Simulation summary

With r2SCAN+rVV10, we obtain for orthorhombic CsSnBr3 an average volume per atom of 38 Å3/atom. Calculations on neutral V_O in trigonal Ba8ScHf3Ta4O24 (P3m1) (O-rich regime) with DFT-r2SCAN yield an E_f of 6.0 eV. With DFT-HSE06, we obtain for monoclinic Ag8AuSc7(SeO4)16 (C2/m) a calculated Eg (with SOC) of 1.60 eV. With DFT-r2SCAN, we obtain for neutral V_Y in monoclinic Y4HfNb2O12 (C2/m) a net moment change per monovacancy (ΔM_vac) of 1 Bohr magnetons. With DFT-r2SCAN, we obtain for neutral V_N in orthorhombic ScTiN (Cmmm) (N-rich regime) an E_f of 4.7 eV. Calculations on orthorhombic MgRe2N4 (Cmm2) with DFT-HSE06 yield a calculated smallest valence-to-conduction band separation at the same k-point of 1.52 eV and a calculated Eg (with SOC) of 0.96 eV. With DFT-r2SCAN, we obtain for neutral V_Sc in cubic ScZn (Pm-3m) (Sc-rich regime) an E_f of 0.5 eV. Calculations on Mg10In2O13 (P-1) with DFT-r2SCAN yield a rigidity modulus of 108 GPa and an E-modulus of 262 GPa. Calculations on ZrNb3N5 (Cm) with DFT-r2SCAN yield a rigidity modulus of 151 GPa and an E-modulus of 377 GPa. With r2SCAN+rVV10, we obtain for orthorhombic BaTiN2 (Pbca) a rigidity modulus of 27 GPa and an E-modulus of 74 GPa. Calculations on monoclinic KTlBa5Nb8O26 (C2/m) with DFT-r2SCAN yield a volumetric mass density of 5.41 g/cc, a formation energy ΔEcp relative to the most competing phases of 47 meV/atom and an energy of cohesion of 6.35 eV atom⁻¹. With DFT-r2SCAN, we obtain for the (100) facet of cubic PtCd (P213) (remark: perhaps lowered by a distortion) a specific surface energy of 0.9 J/m2. Calculations on rhombohedral Ba4Te3 (R-3m) with DFT-r2SCAN yield a site magnetic moment (max.) of 0.06 Bohr magnetons, a Js of 0.00 T, a magnitude of the spin polarization at the Fermi level of 0.00 % and an energy by which FM order is favored over the best competing order of -59 meV per magnetic atom. Calculations on the (20-21) surface of NaCuZnTe2 (P3m1) with DFT-r2SCAN yield a specific surface energy of 0.2 J/m2. With DFT-r2SCAN, we obtain for YAl2 (P6/mmm) a rigidity modulus of 64 GPa and an E-modulus of 151 GPa. Calculations on the (001) facet of orthorhombic ordered CdTe0.75S0.25 (Pmm2) with r2SCAN+rVV10 yield a specific surface energy of 0.5 J/m2. With DFT-HSE06, we obtain for orthorhombic MgZn2Cl6 (Pmmn) a calculated smallest valence-to-conduction band separation at the same k-point of 5.63 eV. With DFT-r2SCAN, we obtain for orthorhombic PaMn2 (Cmcm) a ΔHf of 0.0 eV atom⁻¹. Calculations on the (12-32) facet of rhombohedral NdCuO3 (R-3c) with DFT-r2SCAN yield a specific surface energy of 1.4 J/m2. With DFT-r2SCAN, we obtain for cristobalite-type BAsO4 a rigidity modulus of 47 GPa and an E-modulus of 111 GPa. Calculations on monoclinic Mg5CdO6 (C2/m) with DFT-r2SCAN yield an average volume per atom of 10 Å3/atom. With r2SCAN+rVV10, we obtain for 1T-TaS2 a calculated energy gap of 0.0 eV. With r2SCAN+rVV10, we obtain for the (100) surface of AcN (Fm-3m) an ionization potential of 2.7 eV. Calculations on AlZr6N4 (Cmcm) with DFT-r2SCAN yield an incompressibility of 189 GPa.